First-principles data

crystal; space group; method; result
Al3Y3Si; #44; DFT (r2SCAN); "main component V_zz of the EFG tensor at Si 1.13 ×10²¹ V/m²; η_Q(Si) 0.53"
FeNi4Pt3; Immm; DFT (r2SCAN); "main component V_zz of the EFG tensor at Fe -1.78 ×10²¹ V/m²; η_Q(Fe) 0.19"
NiNd2BaO5; #71; r2SCAN+U; "main component V_zz of the EFG tensor at Ba 9.86 ×10²¹ V/m²; η_Q(Ba) 0.91; Ba quadrupolar coupling constant C_Q (absolute value) 56.3 MHz; highest Ba NQR frequency 31.8 MHz; main component V_zz of the EFG tensor at Ni -12.1 ×10²¹ V/m²; η_Q(Ni) 0.06"
Mn2CuSrSe4; #63; DFT (r2SCAN); "main component V_zz of the EFG tensor at Sr -2.22 ×10²¹ V/m²; η_Q(Sr) 0.83; Sr quadrupolar coupling constant C_Q (absolute value) 16.3 MHz; highest Sr NQR frequency 2.56 MHz; main component V_zz of the EFG tensor at Cu -2.66 ×10²¹ V/m²; η_Q(Cu) 0.92"
Sc2CuZn; P4/mmm; DFT (r2SCAN); "main component V_zz of the EFG tensor at Sc 0.16 ×10²¹ V/m²; η_Q(Sc) 0.00; Sc quadrupolar coupling constant C_Q (absolute value) 0.875 MHz; highest Sc NQR frequency 0.187 MHz; main component V_zz of the EFG tensor at Cu -0.04 ×10²¹ V/m²; main component V_zz of the EFG tensor at Zn -0.02 ×10²¹ V/m²"
Ge2SiO6; C2/c; DFT (r2SCAN); "main component V_zz of the EFG tensor at Ge 3.07 ×10²¹ V/m²; η_Q(Ge) 0.10; Ge quadrupolar coupling constant C_Q (absolute value) 14.6 MHz; highest Ge NQR frequency 2.43 MHz; main component V_zz of the EFG tensor at Si 1.25 ×10²¹ V/m²; η_Q(Si) 0.54"
C14H11NO3; #4; r2SCAN+rVV10; "main component V_zz of the EFG tensor at N -3.14 ×10²¹ V/m²; η_Q(N) 0.06; N quadrupolar coupling constant C_Q (absolute value) 1.55 MHz; highest N NQR frequency 1.19 MHz"
RbLaSiC4N8; #82; DFT (r2SCAN); "main component V_zz of the EFG tensor at Rb 1.05 ×10²¹ V/m²; η_Q(Rb) 0.00; Rb quadrupolar coupling constant C_Q (absolute value) 3.37 MHz; highest Rb NQR frequency 1.69 MHz; main component V_zz of the EFG tensor at La 4.84 ×10²¹ V/m²; η_Q(La) 0.00"
CuCoY2; #11; DFT (r2SCAN); "main component V_zz of the EFG tensor at Co 3.41 ×10²¹ V/m²; η_Q(Co) 0.78; Co quadrupolar coupling constant C_Q (absolute value) 34.6 MHz; highest Co NQR frequency 6.94 MHz; main component V_zz of the EFG tensor at Cu 2.85 ×10²¹ V/m²; η_Q(Cu) 0.01"
LaH(CN2); #11; DFT (r2SCAN); "main component V_zz of the EFG tensor at La 8.58 ×10²¹ V/m²; η_Q(La) 0.16; La quadrupolar coupling constant C_Q (absolute value) 42.7 MHz; highest La NQR frequency 9.13 MHz; main component V_zz of the EFG tensor at C -4.15 ×10²¹ V/m²; η_Q(C) 0.01"
Sc2CeNa2Se6; #12; r2SCAN+rVV10; "main component V_zz of the EFG tensor at Sc 0.23 ×10²¹ V/m²; η_Q(Sc) 0.42; Sc quadrupolar coupling constant C_Q (absolute value) 1.20 MHz; highest Sc NQR frequency 0.253 MHz"
C8H16N6NiO4; #14; r2SCAN+rVV10; "main component V_zz of the EFG tensor at Ni -17.6 ×10²¹ V/m²; η_Q(Ni) 0.36; Ni quadrupolar coupling constant C_Q (absolute value) 69.0 MHz; highest Ni NQR frequency 35.2 MHz"
CrPTe; P213; DFT (r2SCAN); "main component V_zz of the EFG tensor at Cr 0.074 ×10²¹ V/m²; η_Q(Cr) 0.00; Cr quadrupolar coupling constant C_Q (absolute value) 0.268 MHz; highest Cr NQR frequency 0.134 MHz; main component V_zz of the EFG tensor at P 11.3 ×10²¹ V/m²; η_Q(P) 0.00"
Hf2NaK3O6; #12; DFT (r2SCAN); "main component V_zz of the EFG tensor at Na 0.95 ×10²¹ V/m²; η_Q(Na) 0.23; Na quadrupolar coupling constant C_Q (absolute value) 2.39 MHz; highest Na NQR frequency 1.20 MHz; main component V_zz of the EFG tensor at Hf 9.79 ×10²¹ V/m²; η_Q(Hf) 0.07"
Ga6PdY2; #164; DFT (r2SCAN); "main component V_zz of the EFG tensor at Y 3.84 ×10²¹ V/m²; η_Q(Y) 0.00; main component V_zz of the EFG tensor at Pd 0.58 ×10²¹ V/m²; η_Q(Pd) 0.00; Pd quadrupolar coupling constant C_Q (absolute value) 9.29 MHz; highest Pd NQR frequency 2.79 MHz"
CdLa2O2S2; #137; DFT (r2SCAN); "main component V_zz of the EFG tensor at O 0.83 ×10²¹ V/m²; η_Q(O) 0.17; O quadrupolar coupling constant C_Q (absolute value) 0.511 MHz; highest O NQR frequency 0.152 MHz; main component V_zz of the EFG tensor at S -7.10 ×10²¹ V/m²; η_Q(S) 0.65"
CoFe3Zr2; #166; DFT (r2SCAN); "main component V_zz of the EFG tensor at Co -4.21 ×10²¹ V/m²; η_Q(Co) 0.00; Co quadrupolar coupling constant C_Q (absolute value) 42.8 MHz; highest Co NQR frequency 9.16 MHz"
CaY2RhO6; P21/c; DFT (r2SCAN); "main component V_zz of the EFG tensor at Rh -17.1 ×10²¹ V/m²; η_Q(Rh) 0.40"
ZnCN3H6I3; #1; r2SCAN+rVV10; "main component V_zz of the EFG tensor at Zn -2.94 ×10²¹ V/m²; η_Q(Zn) 0.94; Zn quadrupolar coupling constant C_Q (absolute value) 8.66 MHz; highest Zn NQR frequency 2.31 MHz; main component V_zz of the EFG tensor at C 2.61 ×10²¹ V/m²; η_Q(C) 0.01"
Tm2CuS2O14Te2; #2; r2SCAN+U; "main component V_zz of the EFG tensor at Cu -18.6 ×10²¹ V/m²; η_Q(Cu) 0.50; Cu quadrupolar coupling constant C_Q (absolute value) 99.1 MHz; highest Cu NQR frequency 51.5 MHz; main component V_zz of the EFG tensor at Te -49.6 ×10²¹ V/m²; η_Q(Te) 0.19"
InZn3Zr2; #69; DFT (r2SCAN); "main component V_zz of the EFG tensor at In 8.12 ×10²¹ V/m²; η_Q(In) 0.08; In quadrupolar coupling constant C_Q (absolute value) 152 MHz; highest In NQR frequency 25.2 MHz"
ZnSrRbF6; #74; DFT (r2SCAN); "main component V_zz of the EFG tensor at Rb -4.48 ×10²¹ V/m²; η_Q(Rb) 0.78; Rb quadrupolar coupling constant C_Q (absolute value) 14.5 MHz; highest Rb NQR frequency 7.93 MHz; main component V_zz of the EFG tensor at Sr -8.46 ×10²¹ V/m²; η_Q(Sr) 0.05"
SnTlBrF2; #11; r2SCAN+rVV10; "main component V_zz of the EFG tensor at Tl -5.69 ×10²¹ V/m²; η_Q(Tl) 0.03; main component V_zz of the EFG tensor at Sn -25.1 ×10²¹ V/m²; η_Q(Sn) 0.21; main component V_zz of the EFG tensor at Br 5.45 ×10²¹ V/m²; η_Q(Br) 0.12"
WBaF7; #14; r2SCAN+U; "main component V_zz of the EFG tensor at Ba -10.1 ×10²¹ V/m²; η_Q(Ba) 0.79; Ba quadrupolar coupling constant C_Q (absolute value) 57.7 MHz; highest Ba NQR frequency 31.7 MHz; main component V_zz of the EFG tensor at W 25.8 ×10²¹ V/m²; η_Q(W) 0.48"